crystal  case  method  remark  result
In₂O₃ in the amorphous state  72 In atoms, melt-quench model no. 3, without defects  r2SCAN  not checked against measurements; a learned potential made the glass  initial-state In 1s core-electron binding energy (CEBE) relative to the mean of all In atoms, averaged across the 3 with bonds to 4 O 0.34 eV; initial-state In 1s core-electron binding energy (CEBE) relative to the mean of all In atoms, averaged across the 33 with bonds to 5 O 0.07 eV; initial-state In 1s core-electron binding energy (CEBE) relative to the mean of all In atoms, averaged across the 36 with bonds to 6 O -0.09 eV
amorphous InGaZnO_x (In/Ga/Zn molar ratio 2/1/2)  28 In atoms, melt-quench model no. 4, without defects  r2SCAN  not checked against measurements; a learned potential made the glass  initial-state In 1s core-electron binding energy (CEBE) relative to the mean of all In atoms, averaged across the 14 with bonds to 5 O 0.05 eV; initial-state In 1s core-electron binding energy (CEBE) relative to the mean of all In atoms, averaged across the 13 with bonds to 6 O -0.07 eV